DFT results

r²SCAN gives an O atom (bonded to 2 In, 1 Ga and 1 Zn; 3.45 Å from the defect) at interstitial H (charge +1; as a hydroxyl; nearest metals In at 2.7 Å, In at 2.7 Å, Ga at 2.9 Å, In at 3.6 Å and Ga at 4.0 Å) in InGaZnO4 (amorphous, low density, 5.53 g/cm³) (remark: not checked against measurements; a learned potential made the glass; without the cell's charged background, about 0.2 eV higher per unit of positive charge; with the core hole its sign may differ) an initial-state O 1s binding-energy shift (relative to its element's mean in the defect-free film) of 0.37 eV and an initial-state O 1s binding-energy shift (relative to the same atom without the defect) of 1.07 eV. r²SCAN predicts that an O atom (bonded to 3 Zn; to 1 Ga and 3 Zn without the defect; 2.40 Å from the defect) at an O vacancy (charge +2; the missing O was bonded to 2 Ga and 2 Zn; nearest metals Ga at 1.8 Å, Zn at 2.3 Å, Zn at 2.6 Å, Ga at 2.6 Å and Zn at 3.0 Å) in amorphous Ga-Zn-O with Ga:Zn = 2:1 (remark: not checked against measurements; a learned potential made the glass; includes a lasting rearrangement of the glass; without the cell's charged background, about 0.2 eV higher per unit of positive charge; with the core hole its sign may differ) has an initial-state O 1s binding-energy shift (relative to its element's mean in the defect-free film) of -0.89 eV and an initial-state O 1s binding-energy shift (relative to the same atom without the defect) of -0.27 eV.